DFT (r2SCAN) run on Ti₂NbPt₉ (P4/mmm) finished: modulus of the Ti atomic spin moment with SO coupling = 0.18 μ_B, modulus of the Nb atomic spin moment with SO coupling = 0.18 μ_B
r2SCAN+rVV10 run on C₄H₁₆B₅NO₁₁ (P1) finished: E(VB) − E(VB−1) = 0.16 eV
DFT (r2SCAN) run on Sc₂Ni₂Ga (C2/c) finished: unscreened Drude plasma frequency ħω_p = 3.24 eV, minimum unscreened ħω_p over polarizations = 2.43 eV, position of the lowest plasmon resonance = 14.06 eV, plasmonic figure of merit −ε′/ε″ at 633 nm = 0.16, solar energy absorption of an opaque layer = 40 %, daylight transmittance of a 10 nm film = 27 %
DFT (r2SCAN) run on Ru2Rh (C2/m) finished: elastic stiffness C44 = 172 GPa, elastic stiffness C55 = 183 GPa, elastic stiffness C66 = 143 GPa, elastic stiffness C15 = -49.2 GPa, elastic stiffness C25 = 6.1 GPa, elastic stiffness C35 = 15.7 GPa